Simulation summary

hybrid DFT (HSE06) predicts that v(Cd)^× (site 1 of 2) in CdZn2O3 (space group Pm) (pure-element reservoirs, 24-atom supercell) (remark: doubtful: it includes the strain energy of another functional's geometry) has a ΔEf of 5.38 eV.
PET-OMat-S (machine-learned potential) gives v(P)^× (site 3 of 3) in Ga8P6AsSb (space group Amm2) (pure-element reservoirs, 32-atom supercell) a ΔEf of 3.01 eV.
DFT-PBEsol gives a neutral Al vacancy (next to 6 Al and 6 Cu) in η2-AlCu (space group C2/m) (30-atom cell, Al-rich) a ΔEf of 1.16 eV.
r2SCAN+D3(BJ) predicts that v(S)^× (site 2 of 3) in TiPtS3Se (space group Cm) (pure-element reservoirs, 36-atom supercell) has a ΔEf of 1.88 eV.
hybrid DFT (HSE06) gives O(i)^× in In2GaBAs4 (space group Pmm2) (pure-element reservoirs, 32-atom supercell) (remark: doubtful: it includes the strain energy of another functional's geometry) a ΔEf of -2.40 eV.
r2SCAN+D3(BJ) gives v(Hg)^× (site 3 of 3) in CdHg5S6 (space group P1) (pure-element reservoirs, 24-atom supercell) a ΔEf of 2.74 eV.
MACE-MPA-0 (machine-learned potential) gives In(i)^× in YInSe3 (space group R-3) (pure-element reservoirs, 30-atom supercell) a ΔEf of 0.45 eV.
optB86b-vdW predicts that v(In)^× (site 2 of 4) in ordered InP0.5As0.5 (space group Cc) (pure-element reservoirs, 32-atom supercell) (remark: doubtful: it includes the strain energy of another functional's geometry) has a ΔEf of 3.65 eV.
PET-OMat-S (machine-learned potential) predicts that Sb(i)^× in CaHfAg2Sb4 (space group P4mm) (pure-element reservoirs, 32-atom supercell) has a ΔEf of 2.60 eV.
hybrid DFT (HSE06) predicts that Sc(Y)^× (site 1 of 3) in Y3Sc4InN8 (space group Cm) (pure-element reservoirs, 32-atom supercell) (remark: doubtful: it includes the strain energy of another functional's geometry) has a ΔEf of -0.48 eV.
vdW-DF-C09 predicts that a neutral Sn vacancy (site 1 of 5) in Si7Ge2Sn5 (space group P1) (42-atom cell, from the pure elements) (remark: doubtful: it includes the strain energy of another functional's geometry) has a ΔEf of 1.11 eV.
r2SCAN+rVV10 predicts that K(i)^× in K2PdNiH6 (space group P-3m1) (pure-element reservoirs, 30-atom supercell) has a ΔEf of 0.71 eV.
r2SCAN+SOC gives a neutral Ti interstitial in Zr3Ti2Pt3 (space group P63/mcm) (32-atom cell, from the pure elements) (remark: doubtful: it includes the strain energy of another functional's geometry) a ΔEf of 2.67 eV.
DFT-PBEsol predicts that v(Se)^× in CdZn2SeTe2 (space group I-4m2) (pure-element reservoirs, 30-atom supercell) has a ΔEf of 3.14 eV.
DFT (LDA) predicts that Va(Ti)^× (15-fold site) in Ti10VSb5 (space group C2) (pure-element reservoirs, 32-atom supercell) (remark: doubtful: it includes the strain energy of another functional's geometry) has a ΔEf of 2.08 eV.
hybrid DFT (HSE06) predicts that v(Mg)^× (10-fold site) in Mg6AuBi2 (space group P-62m) (pure-element reservoirs, 27-atom supercell) (remark: doubtful: it includes the strain energy of another functional's geometry) has a ΔEf of 1.49 eV.
DFT (r2SCAN) gives O(i)^× in Hf2GaN (space group P63/mmc) (pure-element reservoirs, 32-atom supercell) (remark: doubtful) a ΔEf of -3.09 eV.
HSE06+D3(BJ) gives N(i)^× in ScHf3Te8 (space group C2/m) (pure-element reservoirs, 24-atom supercell) (remark: doubtful: it includes the strain energy of another functional's geometry) a ΔEf of 0.78 eV.
PET-MAD-S 1.6 (machine-learned potential) gives v(Cu)^× in CaAu10Cu2 (space group P-1) (pure-element reservoirs, 26-atom supercell) a ΔEf of 0.67 eV.
DFT (r2SCAN) gives Se(Pb)^× in HPbSeBr (space group C2/m) (pure-element reservoirs, 24-atom supercell) (remark: doubtful: it includes the strain energy of another functional's geometry) a ΔEf of 1.88 eV.
MACE-MPA-0 (machine-learned potential) gives a neutral Si vacancy (site 1 of 2) in SnGeSi2O8 (space group P2) (24-atom cell, from the pure elements) a ΔEf of 12.36 eV.
BEEF-vdW gives a neutral Sb vacancy in Au7AgSn2Sb2 (space group C2/m) (24-atom cell, from the pure elements) (remark: doubtful: it includes the strain energy of another functional's geometry) a ΔEf of 0.02 eV.
MS2 gives Ni(Ti)^× in MgTiNi4 (space group F-43m) (pure-element reservoirs, 24-atom supercell) (remark: doubtful: it includes the strain energy of another functional's geometry) a ΔEf of 2.15 eV.
PET-OMAD-S (machine-learned potential) gives a neutral Ge-on-Sc antisite (site 3 of 3) in Sc5GeSe5 (space group P-1) (33-atom cell, from the pure elements) a ΔEf of 3.54 eV.
DFT (r2SCAN) predicts that Cd(i)^× in Pb2CdSSe2 (space group Imm2) (pure-element reservoirs, 30-atom supercell) has a ΔEf of 2.00 eV.
SG4 gives Cu(Pt)^× (next to 2 Cu and 10 Pt) in Pt8Cu (space group I4/mmm) (27-atom supercell, Pt-rich conditions) (remark: doubtful: it includes the strain energy of another functional's geometry) a ΔEf of 0.20 eV.
DFT (r2SCAN) gives v(Mo)^× in Mo3S3Br (space group R-3) (pure-element reservoirs, 28-atom supercell) a ΔEf of 2.23 eV.
DFT (r2SCAN) gives a neutral Pd vacancy in MoPd12 (space group Im-3) (26-atom cell, Pd-rich) a ΔEf of 1.36 eV.
LAK predicts that Na(i)^× in K2NaInAs2 (space group C2/c) (pure-element reservoirs, 24-atom supercell) (remark: doubtful: it includes the strain energy of another functional's geometry) has a ΔEf of 1.33 eV.
GAM predicts that H(i)^× in TaCrGaC (space group P-6m2) (pure-element reservoirs, 32-atom supercell) (remark: doubtful: it includes the strain energy of another functional's geometry) has a ΔEf of 0.71 eV.
DFT (r2SCAN) gives a neutral Ar interstitial in Cs2SrCdAs2 (space group P-4m2) (48-atom cell, from the pure elements) a ΔEf of 1.05 eV.
DFT (LDA) gives H(i)^× in hafnium iodide (HfI4) (space group P-1) (30-atom supercell, Hf-rich conditions) (remark: doubtful: it includes the strain energy of another functional's geometry) a ΔEf of 1.34 eV.